| formula | space group | system | method | remark | result |
|---|---|---|---|---|---|
| monoclinic HfO2 | P21/c | C on O's site next to Ta on Hf's site, in its lowest form at each charge | hybrid DFT (HSE06) | the supercell may bias an open shell's anisotropy; not checked against measurements | change in charged-state formation energy at EF = VBM, q = +2, hydrostatic ΔV/V = -1.5% 4 meV; change in charged-state formation energy at EF = VBM, q = +2, hydrostatic ΔV/V = +1.5% -25 meV; strain-induced shift in formation energy under -2% in-plane biaxial strain on (001), q = +2, EF = E_VBM -130 meV; strain-induced shift in formation energy under +2% in-plane biaxial strain on (001), q = +2, EF = E_VBM -24 meV; ΔEf (q = +2, EF = E_VBM) at -1% strain under uniaxial stress along [100] -44 meV; ΔEf (q = +2, EF = E_VBM) at +1% strain under uniaxial stress along [100] 38 meV |
| silanol-terminated SiO2 (α-cristobalite, (101) face) with 4.9 single ≡Si–OH sites per nm² | - | N atom (in C4H13N2O3Si; bonded to 2 C and Si; accepting an H bond from O) of the adsorbed product of the step O-SiH(NMe2)2* + O3 → O-Si(NMe2)2(OOOH)* (earlier: SiH(NMe2)3 binds at O-H and loses NMe2 as HNMe2), θ = 0.61 nm⁻² | PBEsol ΔSCF on r2SCAN+rVV10 geometries | not checked against measurements; the product may have lower forms | ΔEB(N 1s) relative to gas-phase 3DMAS (N bound to 2 C and Si) 0.84 eV |
| CuAl2 | I4/mcm | randomly distributed substitutional Zr on Al sites, Al-site fraction 9%, overall site fraction 6.2/100, no phonons, direction-averaged | LDA + Kubo-Greenwood on PBEsol geometries | many defects may have changed form on relaxing; not fully relaxed | residual (zero-temperature) resistivity 69.6 μΩ cm; residual electrical resistivity normalized by defect concentration 11 μΩ cm per % of sites |
| alpha-Al2O3 | - | nearest-neighbor La_Al–Cu_i pair, charge 0, spin 1/2, about C1 symmetry, nucleus: Cu with 3 O at 1.95 to 2.00 Å and 1 Al at 2.17 Å, part of the defect and with the most spin | hybrid DFT (HSE06) | this charge is never the stable one | Voronoi atomic spin population ρ 0.276 electrons; integrated s spin density inside the atomic PAW sphere 0.109 electrons; p-projected spin magnetization within the atom's PAW sphere 0.036 electrons; d-orbital spin population in the atom's PAW sphere 0.004 electrons |
| 4H-SiC | - | W_i defect, 4H crystal, uncharged defect | PBEsol (partly with r2SCAN force constants) + T-matrix | not checked against measurements; from a small supercell, whose images affect the defect strongly; the force constants are rough | minimum resonant phonon-scattering frequency, sharp or broad, from the phase shifts δ(ω) 4.3 THz |
| cubic Y2O3 | Ia-3 | Ru_i diffusion, path: the lowest for long-range travel, charge +2 | hybrid DFT (HSE06) | a change of spin could lower the barrier; the supercell may bias an open shell's anisotropy; not checked against measurements | lowest principal component of the activation elastic dipole tensor, transition state minus the orientation average of the ground state (positive if the crystal expands) -9.6 eV; intermediate principal value of the saddle-point elastic dipole tensor relative to the orientation-averaged ground state (positive = expansive) 3.3 eV; ΔP_max, largest principal elastic dipole of the transition state after subtracting the orientation-averaged ground-state dipole (positive for dilatation of the crystal) 14.6 eV |
| amorphous Si2N2O terminated with 1.7 NH2, 3.4 OH and 3.4 NH groups per nm² | - | etch step (*N)(*O)2SiF + HF(g) + H2O(g) → (*N)(*O)SiF2 + *OH + H2O(g) (HF breaking the Si-O back bond, with H2O as the proton's relay), reacting Si with initial Si–F 1.59 Å, Si–O 1.62 and 1.62 Å and Si–N 1.70 Å, 1.62 Å bond cleaved, 1.18 nm² supercell | r2SCAN+rVV10 | its edge-sharing tetrahedra may be unusually reactive; one patch of a glass that a learned potential made; one site of one small amorphous model; the surface is metastable, as it has a lower form | zero-point vibrational energy (ZPVE) correction to the reaction energy, with reactants and products at infinite separation 0.10 eV |
| Ru(0001) with no preadsorbed species | - | band of the wag of CH2 bonded to C and Ru (one mode per cell) at the reacting site after the step Pt(MeCp)Me3 → C9H15Pt* + H* (Pt(MeCp)Me3 dissociates at a C-H bond of the ring's methyl), 1.0 nm² surface cell | rev-vdW-DF2 | such values missed their lab check in r2SCAN+rVV10; the product may have lower forms | harm. freq. 913 cm^-1 |